Calculated properties

At the ωB97M-V/C-PCM//B3LYP-D4 with no outer waters level, the aqueous equilibrium [VO(H2O)5]²⁺ + NH2OH ⇌ [VO(NH2OH)(H2O)4]²⁺ + H2O (ligand, in any protonation state: hydroxylamine) (remark: the same calculation in ωB97M-V/SMD missed its lab check) shows a log10 of the binding constant at 25 °C of 7.0.
According to RPBE//rev-vdW-DF2, CH adsorbed on Ni-terminated δ-Ni2Si(100) (axes b < a < c) precovered with 15.3 Si per nm² (1.05 nm² cell) (remark: the same calculation in rev-vdW-DF2 missed its lab check on clean surfaces) has a formation energy (against CH4(g) and H2(g)) of 0.91 eV and a change in adsorption energy from the clean surface (positive if weaker) of -1.07 eV.
According to RPBE//r2SCAN+rVV10, the etch step Br2(g) → Br (on a further Ge) + Br (on the site's own Ge), with the surface's Ge-Ge and Ge-Ge (the named bond) parted (the first reaction of Br2 near the Ge-Ge back bond of (*Ge)2GeBr2; once the site has reacted with 1 HBr) on Ge(111) with one H on each top Ge atom (in-plane supercell area: 1.25 nm2) (remark: r2SCAN+rVV10 missed its lab check on barriers; a lower path may exist; another bond may react more easily) has an activation barrier (from the adsorbed state) of 0.83 eV, a transition-state energy (relative to the separated reactants) of 0.84 eV and a reverse barrier of 0.63 eV.
At the HSE06 on r2SCAN+rVV10 geometries level, the P21/c monoclinic phase of ZrO2 with Ba dopants at 6.25% of cation sites and charge-neutralizing O vacancies at 3.12% of sites (in-plane cell vectors of the polar phase's (001) plane scaled by -2% biaxial strain, own orientation of lowest energy, one special quasi-random Zr30Ba2O62 cell) (remark: not checked against measurements) shows a calculated band gap (counting any defect levels) of 5.33 eV.
At the ωB97M-V/C-PCM//B3LYP-D4 level, the aqueous cleavage of the Si-O bond of SiF3-OSiH3 (a cluster model of SiO2) by OH⁻ (4 further explicit waters, etchant at 1 mol/L, an alternative to the lowest path found, associative path) (remark: this method missed its lab check; rough, as a constrained structure stands in for a saddle) shows a Gibbs energy barrier at 25 °C (largest rise from the reactants or any minimum reached first) of 66.4 kJ/mol.
According to r2SCAN + T-matrix and Boltzmann transport, Mg at the C position in 3C-silicon carbide (q = 0, Mg displaced into an interstitial–vacancy-like geometry, n_def = 1 × 10²⁰ cm⁻³) (remark: this method missed its lab check) has a mean phonon-defect scattering rate from the mass change alone (2 THz) of 0.013 ns⁻¹, a mean phonon-defect scattering rate from the mass change alone (3 THz) of 0.070 ns⁻¹, a mean phonon-defect scattering rate from the mass change alone (4 THz) of 0.25 ns⁻¹, a mean phonon-defect scattering rate from the mass change alone (6 THz) of 1.7 ns⁻¹, a mean phonon-defect scattering rate from the mass change alone (8 THz) of 8.9 ns⁻¹ and a mean phonon-defect scattering rate from the mass change alone (12 THz) of 7.6 ns⁻¹.
According to HSE06, B on Si's site with added H near the interface of SiO2 on Si0.75Ge0.25(001) strained to Si (3.5 Å into the Si0.75Ge0.25 from interface 1) (remark: one site in one model; not checked against measurements) has a binding energy (positive if bound) relative to a free H atom (charge -1 before and after) of 0.99 eV, a binding energy (positive if bound) relative to a free H atom (Fermi level at the VBM of Si0.75Ge0.25) of 2.10 eV, a binding energy (positive if bound) relative to a free H atom (Fermi level at mid-gap of Si0.75Ge0.25) of 1.64 eV and a binding energy (positive if bound) relative to a free H atom (Fermi level at the CBM of Si0.75Ge0.25) of 1.18 eV.
At the DD-PBE0 on HSE06 geometries level, Si on La's site next to Y on La's site in hexagonal La2O3 in P-3m1 (charge 0, spin 1/2, about Cs symmetry, nucleus: La with 7 O at 2.37 to 2.83 Å, 5.2 Å from the atom with the most spin) (remark: this charge is never the stable one) shows a net spin on the atom (in its Voronoi cell) of 0.052 electrons.
At the r2SCAN level, a freestanding NW (wire axis ∥ [2-1-10], D = 1.16 nm) of titanium in P63/mmc (18 atoms per unit cell, T = 300 K, transport along the wire axis) (remark: not checked against measurements; partly reconstructed from the ideal cut; a lower magnetic state may have been missed; magnetic here, unlike the bulk, perhaps spuriously) shows a ballistic conductance of 8.44 G₀, a ballistic conductance per cross-sectional area of 0.616 ×10¹⁵ S/m², a ratio to the bulk's ballistic conductance per area of 1.01, a ratio to the bulk's conductivity (at the same constant relaxation time) of 0.844 and a share of the ballistic conductance in the majority spin channel of 51 %.
According to r2SCAN+rVV10 + harmonic transition-state theory, a regular Al-O bond near the interface of amorphous Al2O3 on monolayer WSe2 (1.8 Å into the amorphous Al2O3 from interface 1, total charge 0, reaction: among the atoms of Al-O + H2, a step that breaks Al-O and H-H and forms Al-H, Al-O and O-H) (remark: one path at one site in one model; a more direct path may be much lower; only H's modes are counted; no tunnelling; not checked against measurements) has a kinetic isotope effect on the forward rate, hydrogen over deuterium (at 125 °C) of 1.2, a kinetic isotope effect on the forward rate, hydrogen over deuterium (at 400 °C) of 1.4, a kinetic isotope effect on the reverse rate, hydrogen over deuterium (at 125 °C) of 1.4 and a kinetic isotope effect on the reverse rate, hydrogen over deuterium (at 400 °C) of 1.3.
At the PBEsol ΔSCF on r2SCAN+rVV10 geometries level, a surface Cu atom (bonded to O; 3.0 Å below the adsorbate-free surface's top heavy atom; one of 3 alike) beside reacted GaEt3 (split into C4H10Ga (on O) and C2H5CuO (with CuO from the slab, with no bond to the surface)) on bare Cu2O (111) substrate (at a coverage of 0.81/nm²) (remark: its lab check passed, but had no case like this; another termination may be more stable; the surface is metastable, as it has a lower form; includes a rearrangement of the slab; its calibration, in a metal, may not carry over; other products may be lower; less sure for a transition metal in a compound) shows a core-level Cu 2p3/2 binding energy (from the vacuum level of the adsorbate-free surface, calibrated to one measured line) of 937.33 eV.
At the HISS level, Sn at the Y position in cubic yttrium oxide (on Y bonded to 6 O at 2.28 Å on average, magnetization 1 μB per cell at charge -2 and 0 μB per cell at charge -3) (remark: one charge is never the lowest (negative U); the host also self-traps holes; such values missed their lab check) shows a vertical emission energy if radiative (hole capture at charge -3) of 5.04 eV.
According to HSE06, W on Al's site in wurtzite AlN in P63mc (net spin 2 μB at charge +1 and 3 μB at charge 0) (remark: the spin is unsure; such barriers missed their lab check, and real ones can be far lower) has a Marcus capture barrier (hole capture at charge 0) of 2.45 eV.
According to ωB97X-D3(BJ), the gas-phase protolysis MoO2I2 + (CH3)2NNH2 → MoO2(CH3N(CH3)NH)I + HI has a Mo-N distance (new bond in the first product) of 2.01 Å, a Mo-N Mayer bond order (new bond in the first product) of 1.36, a Hirshfeld charge on the Mo in the first product of 0.78 e, a H-I distance (new bond in the second product) of 1.61 Å and a H-I Mayer bond order (new bond in the second product) of 0.99.
At the r2SCAN level, an O atom (bonded to 2 In and 2 Zn; 3.76 Å from the defect) at interstitial H (charge +1; as a hydroxyl; nearest metals Zn at 2.4 Å, Zn at 2.5 Å, In at 2.6 Å, In at 2.7 Å and In at 2.7 Å) in amorphous In-Zn oxide (In:Zn = 1:3) (remark: such values missed their lab check; a learned potential made the glass) shows a quadrupole coupling C_Q of ¹⁷O of 2.50 MHz and a field-gradient asymmetry η of 0.83.
According to rev-vdW-DF2, an ordered monolayer of the alkene C8H8 (Si-H* + R-CH=CH2 → Si-CH2CH2R*, R = phenyl) on H-terminated Si(110) (one H per surface Si atom) (remark: this kind of calculation missed its lab check) has a packing density with the lowest energy per molecule (out of 3.19 and 4.79) of 4.79 molecules/nm².
According to HISS, Tc at the Ti position in tetragonal strontium titanate in I4/mcm (net spin moment: 1 μB for charge +2, 2 μB for charge +1) (remark: depends on the cell's size; may include a distortion of the host itself; such values missed their lab check) has a vertical emission energy if radiative (electron capture at charge +2) of 1.45 eV, a vertical photoionization energy (electron release from charge +1) of 3.51 eV, a vertical emission energy if radiative (hole capture at charge +1) of 0.55 eV and a vertical photoionization energy (hole release from charge +2) of 2.61 eV.
At the r2SCAN on PBEsol geometries level, antisite disorder in Co2Si in Pnma (long-range order parameter 0.91, where 1 is ordered and 0 random, begun with parallel moments) (remark: any ferromagnetism of this host is weak, and may not be real; this functional tends to overestimate metals' moments) shows a density of states at the Fermi level of 0.50 states/(eV atom) and an energy above the perfect crystal of 0.042 eV/atom.
According to LAK on r2SCAN geometries, a Ga atom (bonded to 4 O and 1 H; to 5 O without the defect; 2.02 Å from the defect) at an O vacancy holding one H (charge +1; as H on metal; the missing O was bonded to 1 Ga and 3 Zn; nearest metals Zn at 1.9 Å, Zn at 1.9 Å, Ga at 2.0 Å, Zn at 2.4 Å and Zn at 3.7 Å) in amorphous gallium-zinc oxide (1:1 Ga:Zn) (remark: such values missed their lab check; a learned potential made the glass) has a quadrupole coupling C_Q of ⁷¹Ga of 28.8 MHz.
According to RPBE on r2SCAN geometries, one impact of a neutral 25 eV Ar atom on bare α-Al2O3(0001) (incident along the normal, on a line that passes 0.74 Å from O 0.1 Å below the top and 1.36 Å from Al at the top, slab at 0 K, at the moment of the greatest force on the projectile) (remark: not checked against measurements; one trajectory, not a mean) has a potential energy (relative to the slab at rest and the projectile far away) of 11.73 eV.
At the rev-vdW-DF2 level, Sc-terminated ScSi(010) with O at the transition state for inward diffusion (axes c < a < b, 1.7 O atoms/nm², between its most stable site up to 2.15 Å deep and that 2.15 to 4.3 Å deep) (remark: run without spin, though it may be magnetic) shows a height of O above the clean surface's top atoms of -2.97 Å, a distance from O to the nearest Si of 1.74 Å, a distance from O to the nearest Sc of 2.09 Å and a Bader charge of O of -1.55 e.
At the harmonic transition-state theory on rev-vdW-DF2 level, the reaction SiH2I2* → SiHI2* + H* on Si-terminated IrSi(011) (axes b < a < c) precovered with 8.9 Cl per nm² (periodic surface cell of 1.57 square nanometres) (remark: this method missed its lab check on clean surfaces' barriers; it may split as it lands; only an estimate, as no saddle converged) shows a log10 of the forward rate constant in s⁻¹ (200 °C) of 2.7, a log10 of the forward rate constant in s⁻¹ (300 °C) of 4.2 and a log10 of the forward rate constant in s⁻¹ (400 °C) of 5.3.
According to rev-vdW-DF2, SiH2I2 adsorbed on Si-terminated tetragonal WSi2(112) precovered with 14.5 Si per nm² (1.24 nm² cell) (remark: the surface itself rearranges; the layer rearranges into a lower form than its reference; an adsorbed state may be short-lived; the search may have missed a lower arrangement of the layer) has a net Bader charge on the adsorbate of -0.02 e, a work function change on adsorption of -0.06 eV and a highest harmonic wavenumber of the adsorbate of 2180 cm-1.
At the DD-r2SCAN level, a defect pair of Zr at the Hf position and an interstitial Cu atom in monoclinic hafnium oxide (lowest-energy configuration for each charge state) (remark: not checked against measurements) shows a lowest principal value of the elastic dipole (positive if it expands the crystal) (charge +1, Fermi level at the valence band top) of 3.7 eV, a middle principal value of the elastic dipole (positive if it expands the crystal) (charge +1, Fermi level at the valence band top) of 7.9 eV and a highest principal value of the elastic dipole (positive if it expands the crystal) (charge +1, Fermi level at the valence band top) of 14.0 eV.
According to PBEsol on HSE06 geometries, a defect pair of N at the O position and Zn at the Sn position in tetragonal rutile tin dioxide (charge 0, spin 1/2, about C1 symmetry, nucleus: N with 1 O at 1.34 Å and 2 Sn at 2.16 to 2.17 Å, part of the defect and with the most spin) has an isotropic ¹⁴N hyperfine coupling a of 20.4 MHz, an axial ¹⁴N hyperfine coupling b (A∥ = a + 2b) of 31.2 MHz and a net spin on the atom (in its Voronoi cell) of 0.611 electrons.
According to rev-vdW-DF2, NO(ads) on Rh(111) precovered with cyclopentadienyl (Cp) groups at 1.9 per nm² (periodic surface cell of 1.57 square nanometres) has a shortest bond from adsorbate N to surface Rh of 2.01 Å and a N-O bond length within the adsorbate of 1.23 Å.
According to dielectric-dependent range-separated hybrid r2SCAN, a vacancy of Pt beside an adatom of H in free-standing monolayer 1T-PtSe2 (remark: the same atoms are lower as another defect; such values missed their lab check) has a transition level above valence band (+1/0) of 1.01 eV, a transition level below conduction band (+1/0) of 1.46 eV and a transition level relative to the vacuum level (+1/0) of -5.43 eV.
According to G0W0@ωB97X-D3(BJ)//ωB97X-D3(BJ), gaseous AlH(OSiH3) (name: hydrido(siloxo)aluminium) (remark: not checked against measurements) has a binding energy of occupied level 7 (counted from the highest, with levels of like energy grouped) of 18.6 eV and a binding energy of occupied level 8 (counted from the highest, with levels of like energy grouped) of 30.1 eV.
According to r2SCAN, Sb on Hf's site in HfZrO4 in Pc (net spin 1 μB at charge -4 and 0 μB at charge -5) (remark: one charge is never the lowest (negative U); the same atoms are lower as another defect; an unsure charge correction; the host also self-traps holes; such values missed their lab check) has an emission width at 0 K (hole capture at charge -5) of 0.43 eV.
According to r2SCAN, an O atom (of a hydroxyl; neighbours Zn at 2.05 Å (which has 5 O), In at 2.20 Å (6 O); H at 0.969 Å; 0.97 Å from the defect) at interstitial H (charge +1; as a hydroxyl; nearest metals Zn at 2.4 Å, In at 2.6 Å, In at 2.8 Å, In at 2.8 Å and In at 3.4 Å) in amorphous In-Zn oxide (In:Zn = 2:1) (remark: such values missed their lab check; a learned potential made the glass; includes a lasting rearrangement of the glass) has a quadrupole coupling C_Q of ¹⁷O of -6.67 MHz and a field-gradient asymmetry η of 0.68.
At the harmonic transition-state theory on rev-vdW-DF2 level, the reaction CHC* → C2* + H* on Al/Rh-terminated RhAl(110) precovered with 15.8 Al per nm² (1.01 nm² cell) (remark: this method missed its lab check on clean surfaces' barriers; the surface itself rearranges) shows a log10 of the backward rate constant in s⁻¹ (300 °C, per site at unit coverages) of 5.2.
At the RPBE//r2SCAN+rVV10 level, the etch reaction MnCl2(s) + H2(g) → MnHCl(g) + HCl(g) of bulk MnCl2 in R-3m (remark: only r2SCAN+rVV10 has a lab check's verdict) shows an overall reaction energy per atom removed of 2.51 eV.